DFT results

When a single Pt adatom on Ir(111) under 1.5% of biaxial tension is calculated with r2SCAN+rVV10, the nearest-neighbor Ir distance at the saddle point of the minimum-barrier hop is 2.48 Å, the adatom z coordinate at the saddle point of the easiest hop, with the clean surface's topmost atom at z = 0 is 2.01 Å, the net atomic charge from Bader analysis at the saddle of the easiest hop is -0.16 e and the Hirshfeld spin moment (absolute value) of the diffusing adatom at the top of the lowest hopping barrier is 0.00 μB.